Formula & System & Theory & Remark & C 1s BE (vs. E$_{F}$, one-point calibration to experiment) [eV] & ΔE$_{B}$(C 1s) relative to the substrate line [eV] & Initial-state part of BE(C 1s) − BE(substrate C 1s) [eV] & ΔBE_final(C 1s) vs. substrate peak [eV] \\
\hline
clean (100) surface of TaC & surface C atom (bonded to 6 Ta; 2.2 Å below the surface's top heavy atom; one of 13 alike) & r²SCAN ΔSCF on r²SCAN+rVV10 geometries & its lab check passed, but had no case like this & 283.35 & 0.26 & 0.19 & 0.07 \\